| formula | case | functional | remark | result |
|---|---|---|---|---|
| amorphous SiO2 with 4.1 OH per nm² | O atom (bonded to O and Si of the surface) of adsorbed atomic O, coverage 0.69 per nm² | r2SCAN on r2SCAN+rVV10 geometries | one small patch, and a learned potential made the glass; the surface is metastable, as it has a lower form; a bond of the surface opens; less sure, as electrons probably drifted into a level that the hole pulls down | Bader charge of O (with the core hole, counting its charge) -0.46 e; adsorbate's gain of Bader electrons with the core hole (which overstates the charge transfer) 0.65 |
| hydroxylated α-Al2O3(0001), with 15.3 bridging OH per nm² | surface O atom (bonded to H and 2 Al, and to Al of the adsorbate; donating an H bond to O; 0.2 Å above the adsorbate-free surface's top heavy atom) beside the adsorbed product of the step O-SiMe3* + Al2Me6 → O-Al2Me5* + SiMe4 (earlier: SiMe3(NMe2) binds at O-H and loses NMe2 as HNMe2), coverage 0.73 per nm² | r2SCAN on r2SCAN+rVV10 geometries | the product may have lower forms | Bader charge of O (ground state) -1.56 e; Bader charge of O (with the core hole, counting its charge) -0.95 e |
| bare monoclinic HfO2(-111) | surface O atom (bonded to Hf, and to Cl of the adsorbate; 1.2 Å above the adsorbate-free surface's top heavy atom) beside reacted ClF3 (split into ClF (on O) and 2 × F (on Hf)), coverage 0.76 per nm² | r2SCAN on r2SCAN+rVV10 geometries | other products may be lower; less sure, as electrons probably drifted into a level that the hole pulls down | Bader charge of O (with the core hole, counting its charge) -0.52 e |